DFT results

Task: estimate the TASK result for an O vacancy with added NH near the interface of amorphous HfO2 on amorphous In2O3 (1.0 Å into the amorphous HfO2 from interface 1) (remark: one site in one model; shallow levels aren't counted; the passivant doesn't stay bonded at the defect; its depth differs with its charge).
Answer: preferred charge state for a Fermi level at the valence band top of amorphous In2O3 4 e and stable charge state with the Fermi level at the conduction band minimum of a-In2O3 0.00 e